{"formula": "L12 LiAu₃", "case": "r2SCAN structure", "xc": "PBEsol", "specific Sharvin conductance, (001) plane [×10¹⁵ S/m²]": 0.563, "specific Sharvin conductance, (110) plane [×10¹⁵ S/m²]": 0.602, "specific Sharvin conductance, (111) plane [×10¹⁵ S/m²]": 0.605}
{"formula": "orthorhombic titanium disilicide", "sg": "Cmcm", "case": "missing Si atom (VSi), the 4c Si site whose nearest neighbor is Si at 2.38 Å", "xc": "r²SCAN + dilute-defect thermodynamics", "remark": "not checked against measurements", "low-temperature effective formation energy at exact stoichiometry [eV]": 0.88}